Calculated properties

We ran r²SCAN on AgMnCr4S8 (space group F-43m) and found that its Ag root mean square displacement (1D RMSD) at 298 K is 0.106 angstrom, its Mn root mean square displacement (1D RMSD) at 298 K is 0.093 angstrom, its Cr root mean square displacement (1D RMSD) at 298 K is 0.087 angstrom and its S root mean square displacement (1D RMSD) at 298 K is 0.090 angstrom.

When Ca(PF6)F (space group P-1) is calculated with r²SCAN, the Ca root mean square displacement (1D RMSD) at 298 K is 0.112 angstrom, the P root mean square displacement (1D RMSD) at 298 K is 0.105 angstrom and the F root mean square displacement (1D RMSD) at 298 K is 0.137 angstrom.